{"formula": "alpha-quartz SiO2", "sg": "No. 154", "case": "phosphorus–carbon complex (P_Si–C_O), charge +1, spin 1, about C1 symmetry, nucleus: O with 1 P at 1.53 Å and 1 Si at 1.68 Å, 2.65 Å from the atom with the most spin", "xc": "PBEsol on HSE06 geometries", "Fermi contact hyperfine coupling a_iso of ¹⁷O [MHz]": -1.21, "axial component of the ¹⁷O hyperfine tensor, (A∥ − A_iso)/2 [MHz]": -2.93, "C_Q(¹⁷O) [MHz]": -6.68, "spin density integrated over the atom's Voronoi cell [electrons]": 0.044}
{"formula": "Hf1 O4 Zr1", "sg": "No. 7", "case": "copper incorporated on the hafnium sublattice (Cu_Hf), polar orthorhombic phase, Hf and Zr in alternate (001) planes, charge -1, spin 1, about C1 symmetry, nucleus: O with 1 Cu at 1.93 Å and 2 Zr at 2.04 to 2.16 Å, 1.93 Å from the atom with the most spin", "xc": "r²SCAN on HSE06 geometries", "remark": "in a test radical the isotropic part was over 25% off the all-electron value", "Fermi contact hyperfine coupling a_iso of ¹⁷O [MHz]": -33.4, "axial component of the ¹⁷O hyperfine tensor, (A∥ − A_iso)/2 [MHz]": -20.6}
{"formula": "bixbyite In2O3", "sg": "No. 206", "case": "gallium incorporated on the indium sublattice (Ga_In), charge +1, spin 1/2, on the In site with 6 O at a mean 2.18 Å, about C1 symmetry, nucleus: O with 4 In at 2.12 to 2.32 Å, 2.69 Å from the atom with the most spin", "xc": "PBEsol on HSE06 geometries", "Fermi contact hyperfine coupling a_iso of ¹⁷O [MHz]": -8.06, "axial component of the ¹⁷O hyperfine tensor, (A∥ − A_iso)/2 [MHz]": -25.4, "C_Q(¹⁷O) [MHz]": -2.22, "spin density integrated over the atom's Voronoi cell [electrons]": 0.161}
{"formula": "cassiterite (SnO2)", "case": "nitrogen incorporated on the oxygen sublattice (N_O), charge +2, spin 1/2, about C1 symmetry, nucleus: O with 1 N at 1.40 Å and 3 Sn at 2.20 to 2.44 Å, 1.4 Å from the atom with the most spin", "xc": "r²SCAN on HSE06 geometries", "remark": "this charge is never the stable one; in a test radical the isotropic part was over 25% off the all-electron value", "Fermi contact hyperfine coupling a_iso of ¹⁷O [MHz]": -20.2, "axial component of the ¹⁷O hyperfine tensor, (A∥ − A_iso)/2 [MHz]": -18.9}
{"formula": "Ga1 In1 O4 Zn1", "sg": "No. 10", "case": "interstitial fluorine (F_i), Ga and Zn ordered in rows, charge +2, spin 3/2, about Cs symmetry, nucleus: O with 2 Ga at 1.84 to 2.09 Å and 1 Zn at 2.24 Å, 5.75 Å from the atom with the most spin, mean of 2 alike", "xc": "HSE", "Fermi contact hyperfine coupling a_iso of ¹⁷O [MHz]": -16.4, "axial component of the ¹⁷O hyperfine tensor, (A∥ − A_iso)/2 [MHz]": -30.9, "C_Q(¹⁷O) [MHz]": -8.78, "quadrupolar asymmetry parameter η_Q": 0.32, "spin density integrated over the atom's Voronoi cell [electrons]": 0.585, "spin-up minus spin-down s occupation in the atom's PAW sphere [electrons]": 0.011}
{"formula": "monoclinic HfO2", "sg": "No. 14", "case": "cobalt incorporated on the hafnium sublattice (Co_Hf), charge +1, spin 1, about C1 symmetry, nucleus: O with 1 Co at 1.86 Å and 2 Hf at 2.08 to 2.09 Å, 1.86 Å from the atom with the most spin", "xc": "PBEsol on HSE06 geometries", "remark": "a lower, rearranged state exists; the ground state is unsure; another electronic state than HSE06's", "Fermi contact hyperfine coupling a_iso of ¹⁷O [MHz]": -1.76, "axial component of the ¹⁷O hyperfine tensor, (A∥ − A_iso)/2 [MHz]": 3.49, "C_Q(¹⁷O) [MHz]": -6.69, "spin density integrated over the atom's Voronoi cell [electrons]": 0.007}
{"formula": "alpha-Al2O3", "sg": "R-3c", "case": "N on O's site next to interstitial H, charge +1, spin 1/2, about C1 symmetry, nucleus: O with 4 Al at 1.86 to 2.00 Å, 2.68 Å from the atom with the most spin", "xc": "HSE", "Fermi contact hyperfine coupling a_iso of ¹⁷O [MHz]": -5.63, "axial component of the ¹⁷O hyperfine tensor, (A∥ − A_iso)/2 [MHz]": -6.61, "C_Q(¹⁷O) [MHz]": 2.11, "quadrupolar asymmetry parameter η_Q": 0.61, "spin density integrated over the atom's Voronoi cell [electrons]": 0.036, "spin-up minus spin-down s occupation in the atom's PAW sphere [electrons]": 0.001}
{"formula": "β-Ga2O3", "case": "gallium vacancy (V_Ga), charge -2, spin 1/2, on the Ga site with 4 O at a mean 1.84 Å, about Cs symmetry, nucleus: O with 2 Ga at 1.98 Å, with the most spin", "xc": "HSE", "remark": "the state is in doubt", "Fermi contact hyperfine coupling a_iso of ¹⁷O [MHz]": -46.3, "axial component of the ¹⁷O hyperfine tensor, (A∥ − A_iso)/2 [MHz]": -135, "C_Q(¹⁷O) [MHz]": -14.7, "quadrupolar asymmetry parameter η_Q": 0.30, "spin density integrated over the atom's Voronoi cell [electrons]": 0.933, "spin-up minus spin-down s occupation in the atom's PAW sphere [electrons]": 0.013}
{"formula": "anatase TiO2", "sg": "No. 141", "case": "copper incorporated on the titanium sublattice (Cu_Ti), charge +1, spin 2, about Cs symmetry, nucleus: O with 2 Ti at 1.91 to 1.93 Å and 1 Cu at 1.94 Å, 1.94 Å from the atom with the most spin", "xc": "PBEsol on HSE06 geometries", "remark": "a lower, rearranged state exists", "Fermi contact hyperfine coupling a_iso of ¹⁷O [MHz]": -13.6, "axial component of the ¹⁷O hyperfine tensor, (A∥ − A_iso)/2 [MHz]": -4.45, "C_Q(¹⁷O) [MHz]": -3.66, "spin density integrated over the atom's Voronoi cell [electrons]": 0.130}
{"formula": "zircon-type HfSiO4", "case": "vacancy–nitrogen complex (V_O–N_O), charge 0, spin 1/2, about Cs symmetry, nucleus: O with 1 Si at 1.64 Å and 2 Hf at 2.11 to 2.24 Å, 1.64 Å from the atom with the most spin, mean of 2 alike", "xc": "HSE", "remark": "this charge is never the stable one", "Fermi contact hyperfine coupling a_iso of ¹⁷O [MHz]": -25.2, "axial component of the ¹⁷O hyperfine tensor, (A∥ − A_iso)/2 [MHz]": -6.88, "C_Q(¹⁷O) [MHz]": -2.86, "quadrupolar asymmetry parameter η_Q": 0.86, "spin density integrated over the atom's Voronoi cell [electrons]": 0.042, "spin-up minus spin-down s occupation in the atom's PAW sphere [electrons]": 0.003}
{"formula": "4H-SiC", "case": "oxygen–vacancy complex (O_i–V_Si), 4H polytype, charge -1, spin 1/2, on the hexagonal site of Si, about Cs symmetry, nucleus: O with 2 C at 1.51 Å, part of the defect, 2.38 Å from the atom with the most spin", "xc": "PBEsol on HSE06 geometries", "Fermi contact hyperfine coupling a_iso of ¹⁷O [MHz]": -73.9, "axial component of the ¹⁷O hyperfine tensor, (A∥ − A_iso)/2 [MHz]": -5.90, "C_Q(¹⁷O) [MHz]": -11.9, "spin density integrated over the atom's Voronoi cell [electrons]": 0.051}
{"formula": "Si2N2O", "sg": "Cmc21", "case": "N on O's site next to interstitial H, charge +1, spin 1/2, about Cs symmetry, nucleus: O with 2 Si at 1.61 to 1.63 Å, 4.97 Å from the atom with the most spin, mean of 2 alike", "xc": "DD-PBE0 on HSE06 geometries", "Fermi contact hyperfine coupling a_iso of ¹⁷O [MHz]": -2.56, "axial component of the ¹⁷O hyperfine tensor, (A∥ − A_iso)/2 [MHz]": -0.74, "C_Q(¹⁷O) [MHz]": -5.30, "spin density integrated over the atom's Voronoi cell [electrons]": 0.004}
{"formula": "O1 Zn1", "case": "nickel incorporated on the zinc sublattice (Ni_Zn), charge +1, spin 3/2, about C3v symmetry, nucleus: O with 4 Zn at 1.96 to 1.98 Å, 4.94 Å from the atom with the most spin, mean of 3 alike", "xc": "DD-PBE0 on HSE06 geometries", "Fermi contact hyperfine coupling a_iso of ¹⁷O [MHz]": -0.42, "axial component of the ¹⁷O hyperfine tensor, (A∥ − A_iso)/2 [MHz]": -0.32, "C_Q(¹⁷O) [MHz]": -0.34, "spin density integrated over the atom's Voronoi cell [electrons]": 0.004}
{"formula": "MgO", "sg": "Fm-3m", "case": "N on O's site next to a vacancy of Mg, charge -2, spin 1/2, about C4v symmetry, nucleus: O with 5 Mg at 1.97 to 2.05 Å, 3.11 Å from the atom with the most spin, mean of 4 alike", "xc": "PBEsol on HSE06 geometries", "Fermi contact hyperfine coupling a_iso of ¹⁷O [MHz]": -3.04, "axial component of the ¹⁷O hyperfine tensor, (A∥ − A_iso)/2 [MHz]": -3.09, "C_Q(¹⁷O) [MHz]": 1.30, "spin density integrated over the atom's Voronoi cell [electrons]": 0.018}